{"compound": "Ta3V3Pt2", "space_group": "R32", "method": "LDA", "calculated electronic band gap [eV]": 0.0}
{"compound": "CuCoCl3Br", "space_group": "P1", "method": "LDA", "DOS near E_F (about ±0.4 eV) [states/eV per atom]": 0.724, "near-E_F spin polarization [%]": -41.79, "largest atomic spin magnetic moment [μB]": 2.471}
{"compound": "TaAu5", "space_group": "Amm2", "system": "point defect Mo_Ta, 1 in every 6 substituted", "method": "r2SCAN", "ΔE_sub [eV]": 0.9}
{"compound": "2H ε-GaSe", "system": "point defect Sn_Se (site 1 of 2), 1 in every 16 substituted", "method": "r²SCAN+D3(BJ)", "a-axis lattice constant [Å]": 3.745, "cell parameter along the c axis [Å]": 16.43, "avg. dopant–NN distance (3 neighbors) [Å]": 2.781, "lattice volume change on a per-atom basis [%]": 1.660}
{"compound": "ZrRhAs", "space_group": "F-43m", "system": "(110) surface, 8.5 Å film", "method": "HSE06", "VBM depth below vacuum [eV]": 4.1}
{"compound": "La4GePTe2", "space_group": "P2/m", "system": "Br substituting for P, 1 in 4", "method": "SevenNet-l3i5 (machine-learned potential)", "ΔE_sub [eV]": 0.0}
{"compound": "K4PtP2", "space_group": "R-3m", "system": "neutral Pt-on-P antisite, 28-atom cell", "method": "BEEF-vdW", "DOS near E_F (about ±0.4 eV) [states/eV per atom]": 0.714}
{"compound": "Mg2PdBi", "space_group": "P4/mmm", "system": "(1 1 0) facet, film thickness 4.6 Å", "method": "PBEsol", "DOS near E_F (about ±0.2 eV) [states/eV per atom]": 0.312}